formula	system	functional	remark	result
HCl adsorbed on Mo(321)	-	rev-vdW-DF2	some starts fell apart, so it may be short-lived	shortest interfacial Cl–Mo bond, adsorbate Cl to surface Mo 2.63 angstrom; d(Cl–H) in the adsorbate 1.32 angstrom
monoclinic hafnium oxide	H in an interstitial position next to H in an interstitial position, overall spin moment 1 μB when the defect charge is -1, 0 μB when it is -2, metastable arrangement when it is -2	r2SCAN meta-GGA	one charge is never the lowest (negative U); the pair isn't bound at some charges; this method missed its lab check	E(−/2−) - E<sub>VBM</sub> 3.12 eV; E<sub>CBM</sub> - E(−/2−) 1.46 eV
tetragonal barium titanate	Y replacing Ba	r2SCAN with HSE06 band edges	the perfect host is probably unstable at 0 K; a further charge may be stable; this method missed its lab check	upper limit of the stable charge-state range 1 e; lowest value of q among the stable charge states 0.00 e
oxygen vacancy with incorporated nitrogen near the interface between amorphous Al<sub>2</sub>O<sub>3</sub> and the amorphous InGa<sub>3</sub>Zn<sub>2</sub>O<sub>8</sub> beneath it	4.9 Å from interface 1 on the amorphous InGa<sub>3</sub>Zn<sub>2</sub>O<sub>8</sub> side	HSE06 hybrid DFT	one site in one model; shallow levels aren't counted; includes a wider rearrangement of the stack	q(E<sub>F</sub> = E<sub>VBM</sub>), a-InGa<sub>3</sub>Zn<sub>2</sub>O<sub>8</sub> 3 e; stable charge state at the CBM of amorphous InGa<sub>3</sub>Zn<sub>2</sub>O<sub>8</sub> -1 e
methylated a-SiO<sub>2</sub> slab modeling SiOCH, bearing 2.8 Si-CH<sub>3</sub> groups and 1.4 OH groups per nm²	reaction O-H* + CoCp2 → O-Co(C5H5)* + CpH (CoCp2 = bis(cyclopentadienyl)cobalt), 1.45 nm² supercell, gas pressure 10 Pa	transition-state theory on r2SCAN+rVV10	this method missed its lab check on sticking probabilities; a spin crossing wasn't calculated; one patch of a glass that a learned potential made; the slab may have a lower form	Arrhenius activation energy of the reaction from the adsorbed state at 250 °C 1.15 eV; log10 of the forward prefactor in s⁻¹ at 250 °C, with the adsorbed state as the initial state 13.0; log10 of the surface reaction rate constant relative to the adsorbed state, k in s⁻¹, T = 250 °C 1.9; lg(k<sub>rev</sub>/s⁻¹), T = 250 °C 6.1; log10 of the reactive uptake coefficient at 250 °C -9.7
clean Cu(111)	reaction HfCp2Me2 → C12H15Hf* + H* (by C-H scission; HfCp2Me2 = bis(cyclopentadienyl)dimethylhafnium), 0.88 nm² supercell, gas pressure 10 Pa	transition-state theory on optB88-vdW//r2SCAN+rVV10	r2SCAN+rVV10 missed its lab check on sticking probabilities; with estimated vibrations	Arrhenius activation energy of the reaction from the adsorbed state at 250 °C 1.33 eV; log10 of the surface reaction rate constant relative to the adsorbed state, k in s⁻¹, T = 250 °C -1.3; lg(k<sub>rev</sub>/s⁻¹), T = 250 °C 4.1; log10 of the reactive uptake coefficient at 250 °C -10.9
BO adsorbed on Al/Ni-terminated NiAl(110)	-	optB88-vdW//rev-vdW-DF2	the same calculation in rev-vdW-DF2 missed its lab check	reaction energy to form it from the gases BH<sub>3</sub>, H<sub>2</sub>O and H<sub>2</sub> -1.84 eV
amorphous Al<sub>2</sub>O<sub>3</sub> surface at a coverage of 7.2 OH per nm²	O atom (bonded to 2 H, and to Al of the surface; donating an H bond to O) of intact adsorbed H2O, coverage = 0.90/nm2	PBEsol ΔSCF on r2SCAN+rVV10 geometries	one small patch, and a learned potential made the glass; the surface is metastable, as it has a lower form	O 1s binding energy (referenced to the vacuum level of the adsorbate-free surface, calibrated to one measured line) 538.08 eV; oxygen 1s core-electron binding energy shift (ΔCEBE) from the same level in the substrate 2.04 eV